- indium(III) phosphide (InP), Si_{P} defect, q = -1, defect density 1×10²⁰ cm⁻³, RTA at 300 K, without phonon-carrier scattering: r²SCAN + T-matrix and Boltzmann transport (remark: this method missed its lab check on dopants that give free carriers; the defect's scattering is probably a little low; the change in the bonds probably reaches beyond the atoms calculated) phonon frequency (below which 50% of the heat is carried) 1.4 THz, phonon mean free path (below which 50% of the heat is carried) 560 nm
- the reactant complex of the gas-phase protolysis BCl3 + N2H4 → BCl2NHNH2 + HCl, singlet: PW6B95-D3(BJ)//ωB97X-D3(BJ) (remark: not checked against measurements) enthalpy at 298 K relative to the separated reactants -119.5 kJ/mol
- amorphous indium gallium oxide (In:Ga = 3:1 in atomic ratio) with interstitial oxygen, peroxide dumbbell when relaxed at charge 0, O–In bonds of 2.12/2.24 Å at one end and 2.20/2.28 Å at the other, εF at CBM, vs. ½O2: DFT (r2SCAN) (remark: a learned potential made the glass; not checked against measurements, and a related check on crystals missed; one site in one model) formation energy (charge 0) 0.90 eV, formation energy (charge -2) 0.14 eV
- rutile TiO2, (100) film strained 25% of the way to the lattice of RuO2, space group Pnn2: DFT (PBEsol) (remark: not checked against measurements) lowest zone-center optical phonon (24-atom cell, no LO-TO splitting) 28 cm-1, highest zone-center optical phonon (24-atom cell, no LO-TO splitting) 798 cm-1
- dissociative (e,2e) reaction of gas-phase BH2(NH2) leading to neutral BH(NH2) and the H⁺ ion: ωB97M-V//ωB97X-D3(BJ) (remark: not checked against measurements) thermochemical threshold energy at 0 K 18.01 eV
- an adlayer of NH3 on Si-terminated IrSi(011) (axes b < a < c), 1.57 nm² cell: RPBE//rev-vdW-DF2 (remark: not checked against measurements) mean adsorption energy per adsorbate (negative if bound) (0.6 per nm²) -0.83 eV, mean adsorption energy per adsorbate (negative if bound) (2.5 per nm²) -0.65 eV, mean adsorption energy per adsorbate (negative if bound) (3.8 per nm²) -0.43 eV
- acac* + HCOOH* → Hacac* + HCOO* on Ru(10-15), Hacac: acetylacetone (enol), acac: acetylacetonate: RPBE//rev-vdW-DF2 (remark: not checked against measurements) reaction energy (each species adsorbed separately) -0.68 eV
- a-InGaZnO (In:Ga:Zn = 3:1:2), O atom (bonded to 3 In and 1 Zn; 2.50 Å from the defect) at interstitial H (charge +1; as a hydroxyl; nearest metals Zn at 2.5 Å, In at 2.5 Å, Zn at 2.7 Å, In at 2.8 Å and Ga at 3.5 Å): DFT (r2SCAN) (remark: not checked against measurements; a learned potential made the glass; includes a lasting rearrangement of the glass; without the cell's charged background, about 0.2 eV higher per unit of positive charge; with the core hole its sign may differ) initial-state O 1s binding-energy shift (relative to its element's mean in the defect-free film) -0.32 eV, initial-state O 1s binding-energy shift (relative to the same atom without the defect) 0.22 eV